## NiSb3O6 (Pbam)
r²SCAN+U+rVV10 results
maximum magnetic moment on an individual atom: 1.70 μ_B
saturation magnetization: 0.00 T
energy change from FM to the most stable non-FM ordering: -5 meV per magnetic atom

## Cs2HgPb (Cmcm)
r²SCAN results
density ρ: 5.83 g/cm³
decomposition energy (negative if stable): -3 meV atom⁻¹
E_coh per atom: 1.49 eV per atom